First-principles data

Task: estimate the DFT (r2SCAN) result for Hf1 Ti1 Zn4 (space group F-43m).
Answer: mean atomic volume 15.5 Å3/atom

Q: What does DFT (r2SCAN) give for Hf5 Se12 Sn1 (space group F222)?
A: The CBM effective mass is 0.52 m₀.

Task: estimate the DD-r²SCANH result for AuInTeSe (space group P1).
Answer: calculated band-gap energy 1.61 eV

Task: estimate the MS-B86bl result for Sb2 Sc1 (space group I4/mcm).
Answer: mean atomic volume 24.8 Å3/atom

Task: estimate the rVV10 result for Se4 Sn2 Te2 Zr1 (space group P3m1).
Answer: lowest optical phonon frequency at Γ (imaginary shown as negative) 15.21 cm-1

Task: estimate the HISS result for As1 Ba3 H3 Mg3 N2 (space group R3).
Answer: lowest optical phonon frequency at Γ (imaginary shown as negative) 52.94 cm-1

Task: estimate the rVV10 result for Ge1 O6 Si1 Sn2 (space group R3).
Answer: enthalpy of formation -1.93 eV atom⁻¹

Task: estimate the r²SCAN+SOC result for Al1 B1 Ga2 Sb4 (space group P3m1) (+2% biaxial strain in the (0001) plane).
Answer: near-Fermi-level density of states (DOS, window half-width ≈ 0.2 eV) 0.040 states/eV per atom, elastic strain energy 8.590 meV atom⁻¹ and mean in-plane stress σ<sub>∥</sub> (positive = tensile) 2.511 GPa

Q: What does MS2 give for Cu1 In1 Se3 Zn1 (space group Cm) (remark: doubtful: it includes the strain energy of another functional's geometry)?
A: The enthalpy of formation is -0.47 eV atom⁻¹.

Task: estimate the DFT (r2SCAN) result for Na2 O6 Se1 Si1 (space group R3).
Answer: enthalpy of formation -1.76 eV atom⁻¹

Q: What does SCAN give for Sc2NbGaC (space group P4/mmm) (remark: doubtful: it includes the strain energy of another functional's geometry)?
A: The enthalpy of formation is -0.60 eV atom⁻¹.

Task: estimate the hybrid DFT (HSE06) result for Au3 Nb1 (space group P4/nmm).
Answer: mean atomic volume 17.7 Å3/atom

Task: estimate the DFT (r2SCAN) result for Al1 Cu1 Ir1 Pd1 (space group F-43m) (+1% uniaxial strain along [110], other dimensions held).
Answer: lowest optical phonon frequency at Γ (imaginary shown as negative) 151.0 cm-1

Q: What does DFT-PBEsol give for Cu2 Ga2 S1 Se1 Te2 (space group C2) (remark: doubtful: the gap is so narrow that the bands may be inverted)?
A: The orientationally averaged effective hole mass (harmonic average) is 0.118 m₀.

Q: What does optB86b-vdW give for Ag2 Ni2 Zn1 (space group I4/mmm)?
A: The mean atomic volume is 13.6 Å3/atom.

Task: estimate the hybrid DFT (HSE06) result for β-tin nitride.
Answer: calculated minimum vertical band gap 1.490 eV
When Sn3N4 (γ, spinel, Fd-3m) is measured, the band gap is 1.55 eV.